Simulation summary

compound & space group & theory & formation energy [eV/atom] \\
\hline
C$_8$CoMnTa$_6$ & C2/m, no. 12 & MACE-MPA-0 (machine-learned potential) & -0.27 \\